Within DFT-r2SCAN, silicon on the phosphorus sublattice at the P-core 90° Shockley partial dislocation in cubic indium phosphide (InP) (F-43m) (Burgers vector 1/6⟨112⟩, line along ⟨110⟩, glide plane (111), core structure: glide set, with the double-period reconstruction, one defect per 16.7 Å of line) is found to have a d_NN(Si) at the dislocation core, q = -1 of 2.30 angstrom, a Löwdin atomic charge of Si at the dislocation core (defect charge state -1) of -0.07 e, a lowest-energy site to core center distance (q = -1) of 0.8 angstrom and a Voronoi excess volume, before segregation, of its most favourable core site at charge -1 of -4.6 %.